DFT results

compound, functional, result
In2O3(100) with a NaF(100) overlayer, r²SCAN+rVV10, shortest interatomic distance across the interface 2.11 Å
"Pnma NiSi(111) on Pnma SrIn2O4(100), fit 2", r²SCAN+rVV10, shortest interatomic distance across the interface 1.65 Å; interface dipole (ID) 0.842 eV
Sm2O2Te(101) with a Hf(10-10) overlayer, r²SCAN+rVV10, shortest interatomic distance across the interface 2.01 Å; interface dipole (ID) 2.55 eV
NaTlO2(10-14) with a Ta2Se3(10-1) overlayer, r²SCAN+rVV10, shortest interatomic distance across the interface 1.80 Å; interface dipole (ID) 0.681 eV
SrGa2Te4(010) with a NiAl(111) overlayer, r²SCAN+rVV10, shortest interatomic distance across the interface 2.56 Å; interface dipole (ID) 1.17 eV
KInTe2(100) with an Au(111) overlayer, r²SCAN+rVV10, shortest interatomic distance across the interface 2.72 Å; interface dipole (ID) 0.896 eV
SrAgP(10-10) with a BaNb7O9(001) overlayer, r²SCAN+rVV10, shortest interatomic distance across the interface 2.18 Å; interface dipole (ID) -1.53 eV
CaMg2N2(0001) with a PtSn2(111) overlayer, r²SCAN+rVV10, shortest interatomic distance across the interface 2.22 Å; interface dipole (ID) 1.69 eV
CaMg2Bi2(0001) with a HoHg(110) overlayer, r²SCAN+rVV10, shortest interatomic distance across the interface 2.73 Å; interface dipole (ID) 0.518 eV
ZrSiO4(100) with a Zr(10-11) overlayer, r²SCAN+rVV10, shortest interatomic distance across the interface 2.27 Å; interface dipole (ID) -0.0826 eV
monoclinic ZrO2(110) with an Y2C(0001) overlayer, r²SCAN+rVV10, shortest interatomic distance across the interface 2.28 Å; interface dipole (ID) 1.65 eV
"TlSe(110) with an Ag(100) overlayer, coincidence cell 3", r²SCAN+rVV10, shortest interatomic distance across the interface 2.61 Å; interface dipole (ID) 0.110 eV
MgCN2(01-12) with a Ca(111) overlayer, r²SCAN+rVV10, shortest interatomic distance across the interface 2.46 Å; interface dipole (ID) 0.866 eV
Ba2ZnN2(001) with an Ag(100) overlayer, r²SCAN+rVV10, shortest interatomic distance across the interface 3.66 Å; interface dipole (ID) 2.62 eV
"trigonal GeO2(10-10) with a Mo5Si3(101) overlayer, coincidence cell 3", r²SCAN+rVV10, shortest interatomic distance across the interface 1.79 Å; interface dipole (ID) -0.280 eV
I-42d MgGeP2(001) on Cmc21 SrBi2Ta2O9(100), r²SCAN+rVV10, shortest interatomic distance across the interface 1.86 Å
Cu3VSe4(110) with a TiRe(110) overlayer, r²SCAN+rVV10, shortest interatomic distance across the interface 2.45 Å; interface dipole (ID) -0.960 eV
Cmcm ZrSi2(010) on I4mm BaSrTi2O6(110) [perovskite (100)], r²SCAN+rVV10, shortest interatomic distance across the interface 2.13 Å; interface dipole (ID) -0.668 eV
Bi2MgO6(100) with a WSi2(001) overlayer, r²SCAN+rVV10, shortest interatomic distance across the interface 1.57 Å; interface dipole (ID) -2.73 eV
Cu2CdGeTe4(110) with a SmRh(110) overlayer, r²SCAN+rVV10, shortest interatomic distance across the interface 2.58 Å; interface dipole (ID) -1.36 eV
RbAgO(101) with a TiAl(101) overlayer, r²SCAN+rVV10, shortest interatomic distance across the interface 1.93 Å; interface dipole (ID) 3.19 eV
AlGaAs2(001) [zincblende (100)] with a Ni2Si(100) overlayer, r²SCAN+rVV10, shortest interatomic distance across the interface 2.25 Å; interface dipole (ID) -0.0441 eV
BaAu2P4(001) with a ThN(110) overlayer, r²SCAN+rVV10, shortest interatomic distance across the interface 2.83 Å; interface dipole (ID) -1.95 eV
ZnGa2O4(100) with a CoPt(001) overlayer, r²SCAN+rVV10, shortest interatomic distance across the interface 1.86 Å; interface dipole (ID) -0.926 eV
Ca2Si(001) with an Al(111) overlayer, r²SCAN+rVV10, shortest interatomic distance across the interface 2.51 Å; interface dipole (ID) 1.43 eV
Fd-3m C(110) on Pnma SrV2O6(001), r²SCAN+rVV10, shortest interatomic distance across the interface 1.42 Å
Fm-3m Ir(110) on R-3m Ba3As2O8(01-12), r²SCAN+rVV10, shortest interatomic distance across the interface 2.09 Å; interface dipole (ID) 1.68 eV
"CaZn2As2(0001) with a hexagonal CdS(0001)B overlayer, coincidence cell 2", r²SCAN+rVV10, shortest interatomic distance across the interface 2.39 Å
Cu3TaS4(100) with a SrWO4(001) overlayer, r²SCAN+rVV10, shortest interatomic distance across the interface 2.00 Å
BAs(110) with a SrHg(110) overlayer, r²SCAN+rVV10, shortest interatomic distance across the interface 2.50 Å; interface dipole (ID) -2.13 eV
PbSe(110) with a Ta2N(11-2-1) overlayer, r²SCAN+rVV10, shortest interatomic distance across the interface 2.59 Å; interface dipole (ID) 0.169 eV
MgTe2O5(010) with an Ag(100) overlayer, r²SCAN+rVV10, shortest interatomic distance across the interface 2.35 Å; interface dipole (ID) 0.167 eV